Computed values

## Zn4AgLa5 in P4/mmm
HSE12s results
calculated band gap: 0.00 eV

## KIBr2 in R-3m, (11-20) facet, d_slab = 7.9 Å
PBEsol+D3(BJ) results
remark: doubtful: it includes the strain energy of another functional's geometry
surface formation energy: 0.15 J m⁻²

## Fe2MnGe, (110) thin film, ≈8 Å thick, Fe → Co substitution at the outermost Fe sites
HSE06 results
remark: doubtful
workfunction: 4.43 eV

## Ga2Ag2Se3Po in C2, Cl substituting for Se (site 1 of 2), 1 in every 12 substituted
r2SCAN+D4 results
calculated widest band gap in the vicinity of the Fermi level: 0.444 eV
calculated HOMO-LUMO energy gap ΔE_HL: 0.000 eV

## BiK3O4 in P-1, (110) facet, d_slab = 7.6 Å
PBEsol results
electron affinity: 2.96 eV

## ZrAuInTe3 in Cmcm, (010) facet, d_slab = 7.5 Å
SG4 results
workfunction: 3.94 eV

## Ir3W in Pm-3m, neutral O interstitial, calculated in a cell of 32 atoms
r2SCAN results
maximum host-atom displacement Δr_max: 0.233 Å

## Hf7PdN8 in P1, middle pair
HSE12s results
remark: doubtful: it includes the strain energy of another functional's geometry
pair association energy (negative favors association): -0.546 eV

## Mo4VGeSi2 in I4/mcm, (101) facet, d_slab = 4.3 Å
r2SCAN results
avg. NN distance r_NN: 2.485 Å
film thickness t from the outermost nuclear positions: 3.103 Å
minimum interatomic distance: 2.357 Å

## RbGeF2Cl in P2_1/m
HSE06 results
calculated widest band gap in the vicinity of the Fermi level: 4.693 eV
calculated HOMO-LUMO energy gap ΔE_HL: 4.693 eV

## Y2PdAuAl4 in Amm2, neutral Y-on-Pd antisite, 32-atom cell
HISS results
average DOS within approximately ±0.4 eV of the Fermi level: 0.258 states/eV per atom

## Pd2AsSe in P2_1/c, neutral As vacancy defect, calculated in a cell of 32 atoms
PBEsol results
average DOS within approximately ±0.4 eV of the Fermi level: 0.467 states/eV per atom